Calculated properties

According to r2SCAN, defect complex of N_O and H near the interface of amorphous HfO2 on amorphous InGaZn4O7 (d_int = 2.7 Å (in a-InGaZn4O7, from interface #1)) (remark: one site in one model; shallow levels aren't counted; the passivant doesn't stay bonded at the defect; includes a wider rearrangement of the stack; a more oxidized form may be more stable; its depth differs with its charge) has a preferred charge state for a Fermi level at the valence band top of amorphous InGaZn4O7 of 6 e. At the r2SCAN level, N_O defect near the interface between amorphous Al2O3 and the amorphous InGaZn4O7 beneath it (layer: amorphous Al2O3, distance from interface 1: 0.3 Å, bonded atoms: 1 Al + 1 Ga + 2 Zn) (remark: one site in one model; shallow levels aren't counted; includes a wider rearrangement of the stack; a charge that is stable in HSE06 wasn't tried in r2SCAN) shows a preferred charge state for a Fermi level at the valence band top of amorphous InGaZn4O7 of 1 e and a stable charge q with the Fermi energy at the amorphous InGaZn4O7 conduction-band edge of -1 e.